At the HSE06 + SOC level, CoPdP [P4/nmm] shows a undoped carriers of each sign (300 K) of 7e+20 per cm³, a undoped carriers of each sign (600 K) of 7.7e+20 per cm³ and a undoped carriers of each sign (900 K) of 8.8e+20 per cm³. According to HSE06 + SOC, Ba2YGaTe5 [Cmc21] has a undoped carriers of each sign (600 K) of 8.8e+15 per cm³ and a undoped carriers of each sign (900 K) of 2.7e+17 per cm³.